First-principles data

Ta3NbRu4 (P4/mmm), Ni-for-Ru substitution (site 1 of 4), doped with 6.25% nickel by r2SCAN -> near-Fermi-level density of states (DOS, window half-width ≈ 0.4 eV) 0.770 states/eV per atom